Computed values

Within r2SCAN+rVV10, the ferroelectric orthorhombic phase of ZrO₂ with 12.5% Ce on cation sites, the dopants in a cluster of adjacent sites (supercell of Zr₂₈Ce₄O₆₄, σ_ij = 0 for all components) is found to have a mean static dielectric constant at fixed strain of 28.1, a long-axis (a) static dielectric constant, strain-clamped of 23.4, an ε_22(0), electronic plus ionic, at fixed strain of 29.2 and an ε_c at fixed strain (static, polar axis) of 31.7.
tetragonal (P42/nmc) HfO2 with Ca on 3.12% of the cation sites and compensating vacancies on 1.56% of the O sites (clamped to the polar phase's (111) plane at +3% biaxial strain, in its own lowest orientation, one quasi-random Hf31CaO63 cell) was studied in r2SCAN+rVV10 (remark: this method missed its lab check; the tetragonal cell is distorted, and is tetragonal only on average), where its mean static dielectric constant at fixed strain equals 25.1, its static permittivity normal to the film at fixed strain, with its fourfold axis at about 55° to the film's normal equals 22.1, its minimum principal static dielectric constant (clamped, constant strain) equals 20.7, its intermediate principal component of the static permittivity tensor (clamped) equals 24.7 and its largest principal static dielectric constant at fixed strain equals 29.8.
Within DFT (PBEsol), vacancy-compensated Gd-doped HfO₂ (monoclinic, P21/c) with 6.25% Gd on cation sites and 1.56% vacancies on O sites (Hf₃₀Gd₂O₆₃ SQS supercell, one configuration, matched to the polar phase's (001) plane at 0% biaxial strain, own lowest-energy orientation) (remark: not checked against measurements) is found to have a mean static dielectric constant at fixed strain of 18.0, a static ε_zz at fixed strain, z along the film normal, the long axis along z and the twofold axis normal to z of 15.4, a ⟨ε_∞⟩ of 4.91, a minimum principal static dielectric constant (clamped, constant strain) of 15.1, an intermediate principal component of the static permittivity tensor (clamped) of 19.1 and a largest principal static dielectric constant at fixed strain of 19.7.
Within DFT (PBEsol), a rutile TiO₂ supercell (8 formula units) containing 1 oxygen vacancy and 2 Al substituting for Ti (lowest-energy configuration found, (110) film coherently strained to RuO₂, space group Cm, ideal rutile axes with a ≤ b, single domain at 0 K and constant strain) (remark: the same calculation in r2SCAN+rVV10 missed its lab check; the cell is polar, so this may be a frozen ferroelectric's response; undoped rutile TiO2 comes out much too soft) is found to have a mean zero-frequency dielectric permittivity ε(0) of 42.9, a static dielectric constant ε_s normal to the film plane of 30.3, a total (electronic + ionic) dielectric constant along a of 31.7, a static ε_r along b of 31.7 and a c-axis static dielectric constant of 65.5.
Within DFT (LDA), tetragonal (P42/nmc) ZrO₂:In with In at a cation-site fraction of 6.25% and compensating V_O at an O-site fraction of 1.56% (Zr₃₀In₂O₆₃ SQS supercell, one configuration, matched to the polar phase's (001) plane at 0% biaxial strain, own lowest-energy orientation) (remark: the same calculation in r2SCAN+rVV10 missed its lab check) is found to have a mean static dielectric constant at fixed strain of 44.7, a static relative permittivity perpendicular to the film plane, strain held fixed, 4-fold axis lying in the plane of 57.7, a minimum principal static dielectric constant (clamped, constant strain) of 20.4, an intermediate principal component of the static permittivity tensor (clamped) of 54.3 and a largest principal static dielectric constant at fixed strain of 59.4.
Within r2SCAN+rVV10, vacancy-compensated Sr-doped Hf₀.₅Zr₀.₅O₂ (monoclinic, P21/c) with 3.12% Sr on cation sites and 1.56% vacancies on O sites (Zr₁₆Hf₁₅SrO₆₃ SQS supercell, one configuration, matched to the polar phase's (001) plane at +1% biaxial strain, own lowest-energy orientation) (remark: not checked against measurements) is found to have a mean static dielectric constant at fixed strain of 19.3, a static ε_zz at fixed strain, z along the film normal, the long axis along z and the twofold axis normal to z of 16.1, a ⟨ε_∞⟩ of 4.71, a minimum principal static dielectric constant (clamped, constant strain) of 15.8, an intermediate principal component of the static permittivity tensor (clamped) of 20.9 and a largest principal static dielectric constant at fixed strain of 21.2.
Within DFT (r2SCAN), polar orthorhombic HfO₂ (space group 29) with cation-site B at 12.5% and compensating O vacancies on 3.12% of the O sublattice (unstressed, disorder represented by a single Hf₂₈B₄O₆₂ quasirandom cell) is found to have a mean static dielectric constant at fixed strain of 20.5, a long-axis (a) static dielectric constant, strain-clamped of 17.5, an ε_22(0), electronic plus ionic, at fixed strain of 21.0 and an ε_c at fixed strain (static, polar axis) of 22.9.
polar orthorhombic (Pca21) HfO2 with N on 3.12% of the anion sites and compensating vacancies on 1.56% of the O sites ((001) film at +2% biaxial strain, Hf32O61N2 cell) was studied in DFT (LDA) (remark: not checked against measurements), where its mean static dielectric constant at fixed strain equals 22.9, its ε_zz^S (static, z along the film normal) equals 22.7, its ⟨ε_∞⟩ equals 5.23, its long-axis (a) static dielectric constant, strain-clamped equals 20.6, its ε_22(0), electronic plus ionic, at fixed strain equals 25.4 and its ε_c at fixed strain (static, polar axis) equals 22.7.
Within DFT (PBEsol), tetragonal (P42/nmc) Hf₀.₅Zr₀.₅O₂:Ba with Ba at a cation-site fraction of 3.12% and compensating V_O at an O-site fraction of 1.56% (Zr₁₆Hf₁₅BaO₆₃ SQS supercell, one configuration, matched to the polar phase's (001) plane at +1% biaxial strain, own lowest-energy orientation) (remark: the same calculation in r2SCAN+rVV10 missed its lab check; the tetragonal cell is distorted, and is tetragonal only on average) is found to have a mean static dielectric constant at fixed strain of 43.9, a static relative permittivity perpendicular to the film plane, strain held fixed, 4-fold axis lying in the plane of 56.8, a minimum principal static dielectric constant (clamped, constant strain) of 25.0, an intermediate principal component of the static permittivity tensor (clamped) of 38.0 and a largest principal static dielectric constant at fixed strain of 68.7.
vacancy-compensated In-doped HfO₂ (monoclinic, P21/c) with 6.25% In on cation sites and 1.56% vacancies on O sites (Hf₃₀In₂O₆₃ SQS supercell, one configuration, matched to the polar phase's (111) plane at +2% biaxial strain, own lowest-energy orientation) was studied in DFT (LDA) (remark: not checked against measurements), where its mean static dielectric constant at fixed strain equals 18.2, its clamped static out-of-plane κ for a long axis about 55° and a 2-fold axis about 55° to the film normal, the normal lying in the obtuse angle equals 18.7, its ⟨ε_∞⟩ equals 5.10, its minimum principal static dielectric constant (clamped, constant strain) equals 15.5, its intermediate principal component of the static permittivity tensor (clamped) equals 19.1 and its largest principal static dielectric constant at fixed strain equals 20.0.
Within r2SCAN+rVV10 with PBEsol's Born charges and ε∞, Hf-site co-substituted SrHfO₃ perovskite (1 Sc + 1 Nb, 8-f.u. cell) (lowest arrangement found, stress-free, space group P-1, pseudocubic axes a ≤ b ≤ c, single domain at 0 K and fixed strain) (remark: this method missed its lab check) is found to have a mean zero-frequency dielectric permittivity ε(0) of 32.7, a total (electronic + ionic) dielectric constant along a of 30.1, a static ε_r along b of 34.3 and a c-axis static dielectric constant of 33.8.
monoclinic (P21/c) Hf0.5Zr0.5O2 with Se on 3.12% of the anion sites (stress-free, one quasi-random Hf16Zr16O62Se2 cell) was studied in DFT (PBEsol), where its mean static dielectric constant at fixed strain equals 21.3, its minimum principal static dielectric constant (clamped, constant strain) equals 17.1, its intermediate principal component of the static permittivity tensor (clamped) equals 22.7 and its largest principal static dielectric constant at fixed strain equals 24.0.
Ti-substituted Pca2₁ ZrO₂, 6.25% of cation sites ((111) film, equibiaxial strain +1%, one SQS realization, cell contents Zr₃₀Ti₂O₆₄) was studied in DFT (LDA) (remark: not checked against measurements), where its mean static dielectric constant at fixed strain equals 28.3, its ε_zz^S (static, z along the film normal) equals 26.9, its ⟨ε_∞⟩ equals 5.63, its long-axis (a) static dielectric constant, strain-clamped equals 23.4, its ε_22(0), electronic plus ionic, at fixed strain equals 31.2 and its ε_c at fixed strain (static, polar axis) equals 30.4.
monoclinic ZrO₂ (P21/c) alloyed with Sc and Ta at 3.12% and 3.12% of the metal sites, respectively (unstressed, disorder represented by a single Zr₃₀ScTaO₆₄ quasirandom cell) was studied in r2SCAN+rVV10, where its mean static dielectric constant at fixed strain equals 19.9, its minimum principal static dielectric constant (clamped, constant strain) equals 16.2, its intermediate principal component of the static permittivity tensor (clamped) equals 20.9 and its largest principal static dielectric constant at fixed strain equals 22.7.
vacancy-compensated La-doped HfO₂ (monoclinic, P21/c) with 12.5% La on cation sites and 3.12% vacancies on O sites (unstressed, disorder represented by a single Hf₂₈La₄O₆₂ quasirandom cell) was studied in DFT (r2SCAN), where its mean static dielectric constant at fixed strain equals 19.0, its minimum principal static dielectric constant (clamped, constant strain) equals 16.4, its intermediate principal component of the static permittivity tensor (clamped) equals 19.4 and its largest principal static dielectric constant at fixed strain equals 21.2.
Ba-substituted perovskite SrTiO₃ (4 Ba on Sr sites per 8 formula units) (one quasi-random cell, (001) film at 0% biaxial strain, space group Cc, pseudocubic axes a ≤ b, single domain at 0 K and fixed strain) was studied in r2SCAN+rVV10 with PBEsol's Born charges and ε∞ (remark: this method missed its lab check; functionals disagree over twofold along one direction; for one orientation of the dopants; the cell is polar, so this may be a frozen ferroelectric's response; omits the quantum motion that keeps real SrTiO3 non-polar), where its mean zero-frequency dielectric permittivity ε(0) equals 108, its static dielectric constant ε_s normal to the film plane equals 103, its total (electronic + ionic) dielectric constant along a equals 111, its static ε_r along b equals 111 and its c-axis static dielectric constant equals 103.
Within DFT (r2SCAN), P21/c HfO₂ co-doped with 6.25% Y and 6.25% Sc on the cation sublattice, charge-compensated by vacancies on 3.12% of O sites (unstressed, disorder represented by a single Hf₂₈Y₂Sc₂O₆₂ quasirandom cell) is found to have a mean static dielectric constant at fixed strain of 17.3, a minimum principal static dielectric constant (clamped, constant strain) of 14.9, an intermediate principal component of the static permittivity tensor (clamped) of 17.7 and a largest principal static dielectric constant at fixed strain of 19.1.
t-phase ZrO₂ (space group P42/nmc) with 9.38 cation% Sc and 9.38 cation% V (unstressed, disorder represented by a single Zr₂₆Sc₃V₃O₆₄ quasirandom cell) was studied in DFT (r2SCAN) (remark: the same calculation in r2SCAN+rVV10 missed its lab check; the cell is held, and may deform if free), where its mean static dielectric constant at fixed strain equals 44.6, its minimum principal static dielectric constant (clamped, constant strain) equals 21.5, its intermediate principal component of the static permittivity tensor (clamped) equals 50.3 and its largest principal static dielectric constant at fixed strain equals 62.0.
an anatase TiO₂ supercell of 8 formula units with 2 Ti replaced by Er and 1 O vacancy (energetically most favorable arrangement found, stress-free cell (P1), referred to ideal anatase axes with a ≤ b, mechanically clamped single-domain response at 0 K) was studied in r2SCAN+rVV10 with PBEsol's Born charges and ε∞ (remark: this method missed its lab check; the anatase cell is probably only metastable; the anatase cell is partly reconstructed), where its mean zero-frequency dielectric permittivity ε(0) equals 20.5, its total (electronic + ionic) dielectric constant along a equals 16.6, its static ε_r along b equals 23.0 and its c-axis static dielectric constant equals 21.8.
t-phase HfO₂ (space group P42/nmc) with 3.12 cation% In and 3.12 cation% Ta (unstressed, disorder represented by a single Hf₃₀InTaO₆₄ quasirandom cell) was studied in DFT (r2SCAN) (remark: the same calculation in r2SCAN+rVV10 missed its lab check; the tetragonal cell is distorted, and is tetragonal only on average; the cell is held, and may deform if free; linear only in small fields; functionals disagree widely), where its mean static dielectric constant at fixed strain equals 33.6, its minimum principal static dielectric constant (clamped, constant strain) equals 18.8, its intermediate principal component of the static permittivity tensor (clamped) equals 32.1 and its largest principal static dielectric constant at fixed strain equals 49.9.
Pca2₁ Hf₀.₅Zr₀.₅O₂ with 3.12% Gd on cation sites and 1.56% F on anion sites (unstressed, disorder represented by a single Zr₁₆Hf₁₅GdO₆₃F quasirandom cell) was studied in DFT (PBEsol), where its mean static dielectric constant at fixed strain equals 24.2, its long-axis (a) static dielectric constant, strain-clamped equals 21.2, its ε_22(0), electronic plus ionic, at fixed strain equals 26.5 and its ε_c at fixed strain (static, polar axis) equals 24.9.
monoclinic HfO₂ (P21/c) alloyed with Te at 3.12% of the metal sites (unstressed, disorder represented by a single Hf₃₁TeO₆₄ quasirandom cell) was studied in DFT (PBEsol), where its mean static dielectric constant at fixed strain equals 19.0, its minimum principal static dielectric constant (clamped, constant strain) equals 15.8, its intermediate principal component of the static permittivity tensor (clamped) equals 19.8 and its largest principal static dielectric constant at fixed strain equals 21.3.
polar orthorhombic (Pca21) Hf0.75Zr0.25O2 with Sc on 6.25% of the cation sites and compensating vacancies on 1.56% of the O sites (stress-free, one quasi-random Hf23Zr7Sc2O63 cell) was studied in DFT (LDA), where its mean static dielectric constant at fixed strain equals 21.7, its long-axis (a) static dielectric constant, strain-clamped equals 19.3, its ε_22(0), electronic plus ionic, at fixed strain equals 23.4 and its ε_c at fixed strain (static, polar axis) equals 22.5.
P21/c HfO₂ co-doped with 3.12% Al and 3.12% Gd on the cation sublattice, charge-compensated by vacancies on 1.56% of O sites (unstressed, disorder represented by a single Hf₃₀AlGdO₆₃ quasirandom cell) was studied in DFT (LDA), where its mean static dielectric constant at fixed strain equals 17.7, its minimum principal static dielectric constant (clamped, constant strain) equals 14.9, its intermediate principal component of the static permittivity tensor (clamped) equals 18.6 and its largest principal static dielectric constant at fixed strain equals 19.5.
Within r2SCAN+rVV10 with PBEsol's Born charges and ε∞, rutile TiO2 with 1 Sn for Ti in 8 formula units ((101) film clamped to the lattice of MoO2, space group P1, the ideal rutile cell's axes, single domain at 0 K and fixed strain) (remark: this method missed its lab check; for one orientation of the dopants; the cell is polar, so this may be a frozen ferroelectric's response; undoped rutile TiO2 comes out much too soft) is found to have a mean zero-frequency dielectric permittivity ε(0) of 103, a static dielectric constant ε_s normal to the film plane of 120, a total (electronic + ionic) dielectric constant along a of 84.7, a static ε_r along b of 95.8 and a c-axis static dielectric constant of 129.
a rutile TiO₂/HfO₂ (100) superlattice (2 and 2 cation planes in turn, stress-free, space group Pc, the ideal rutile cell's axes, single domain at 0 K and fixed strain) was studied in DFT (PBEsol) (remark: the same calculation in r2SCAN+rVV10 missed its lab check; the cell is polar, so this may be a frozen ferroelectric's response; undoped rutile TiO2 comes out much too soft), where its mean zero-frequency dielectric permittivity ε(0) equals 37.9, its cross-plane static dielectric constant κ equals 37.9, its total (electronic + ionic) dielectric constant along a equals 37.9, its static ε_r along b equals 42.3 and its c-axis static dielectric constant equals 33.4.
t-phase ZrO₂ (P42/nmc) with 12.5 cation % Y filled layer by layer into adjacent cation planes stacked along [010] of the polar phase and compensating vacancies at 3.12% of the O positions (supercell of Zr₂₈Y₄O₆₂, σ_ij = 0 for all components) was studied in DFT (LDA) (remark: the same calculation in r2SCAN+rVV10 missed its lab check; the tetragonal cell is distorted, and is tetragonal only on average), where its mean static dielectric constant at fixed strain equals 31.2, its minimum principal static dielectric constant (clamped, constant strain) equals 26.5, its intermediate principal component of the static permittivity tensor (clamped) equals 30.3 and its largest principal static dielectric constant at fixed strain equals 36.7.
Within DFT (LDA), monoclinic ZrO₂, space group P21/c (film constrained in plane to the (111) net of the polar phase, biaxially strained by +1%, in its own energetically favored orientation) (remark: not checked against measurements) is found to have a mean static dielectric constant at fixed strain of 20.8, a clamped static out-of-plane κ for a long axis about 55° and a 2-fold axis about 55° to the film normal, the normal lying in the obtuse angle of 21.7, a ⟨ε_∞⟩ of 5.50, a minimum principal static dielectric constant (clamped, constant strain) of 18.4, an intermediate principal component of the static permittivity tensor (clamped) of 21.2 and a largest principal static dielectric constant at fixed strain of 22.8.
Within DFT (LDA), tetragonal (P42/nmc) HfO₂:Sc with Sc at a cation-site fraction of 6.25% and compensating V_O at an O-site fraction of 1.56% (Hf₃₀Sc₂O₆₃ SQS supercell, one configuration, matched to the polar phase's (111) plane at -2% biaxial strain, own lowest-energy orientation) (remark: the same calculation in r2SCAN+rVV10 missed its lab check) is found to have a mean static dielectric constant at fixed strain of 35.9, a static permittivity normal to the film at fixed strain, with its fourfold axis at about 55° to the film's normal of 43.4, a minimum principal static dielectric constant (clamped, constant strain) of 19.0, an intermediate principal component of the static permittivity tensor (clamped) of 34.9 and a largest principal static dielectric constant at fixed strain of 53.9.
Within DFT (PBEsol), tetragonal (P42/nmc) HfO2 with Si on 3.12% of the cation sites (stress-free, one quasi-random Hf31SiO64 cell) (remark: the same calculation in r2SCAN+rVV10 missed its lab check; the cell is held, and may deform if free; functionals disagree widely) is found to have a mean static dielectric constant at fixed strain of 69.6, a minimum principal static dielectric constant (clamped, constant strain) of 19.5, an intermediate principal component of the static permittivity tensor (clamped) of 92.8 and a largest principal static dielectric constant at fixed strain of 96.5.
Within r2SCAN+rVV10 with PBEsol's Born charges and ε∞, anatase TiO2 with 2 In for Ti and 1 W for Ti in 8 formula units (lowest arrangement found, stress-free, space group P1, the ideal anatase cell's axes a ≤ b, single domain at 0 K and fixed strain) (remark: this method missed its lab check; the cell is polar, so this may be a frozen ferroelectric's response) is found to have a mean zero-frequency dielectric permittivity ε(0) of 50.2, a total (electronic + ionic) dielectric constant along a of 41.9, a static ε_r along b of 88.1 and a c-axis static dielectric constant of 20.6.
Within DFT (r2SCAN), tetragonal ZrO₂ (P42/nmc) doped with nitrogen on 3.12% of the anion sites, charge-balanced by oxygen vacancies on 1.56% of the O sites (Zr₃₂O₆₁N₂ cell, energetically most favorable orientation of this phase when held to the polar phase's (001) plane at +2% equibiaxial strain) (remark: the same calculation in r2SCAN+rVV10 missed its lab check; the tetragonal cell is distorted, and is tetragonal only on average) is found to have a mean static dielectric constant at fixed strain of 19.3, a static relative permittivity perpendicular to the film plane, strain held fixed, 4-fold axis lying in the plane of 21.1, a minimum principal static dielectric constant (clamped, constant strain) of 15.2, an intermediate principal component of the static permittivity tensor (clamped) of 20.8 and a largest principal static dielectric constant at fixed strain of 21.8.